According to HSE06, Zn on Al's site near the interface of amorphous Al2O3 on amorphous InGa3Zn2O8 (0.7 Å into the amorphous Al2O3 from interface 1, at a site bonded to 6 O) (remark: one site in one model; shallow levels aren't counted) has an equilibrium trap charge state with E_F at E_v of a-InGa3Zn2O8 of 1 e and a stable charge state with the Fermi level at the conduction band minimum of a-InGa3Zn2O8 of -1 e.

At the HISS level, N replacing O, plus added H, near the interface of an amorphous HfO2 layer on amorphous InGa3Zn2O8 (depth in a-InGa3Zn2O8 = 2.3 Å, relative to interface 1) (remark: one site in one model; shallow levels aren't counted; the passivant doesn't stay bonded at the defect; includes a wider rearrangement of the stack; a more oxidized form may be more stable; its depth differs with its charge) shows an equilibrium trap charge state with E_F at E_v of a-InGa3Zn2O8 of 6 e and a stable charge state with the Fermi level at the conduction band minimum of a-InGa3Zn2O8 of 0.00 e.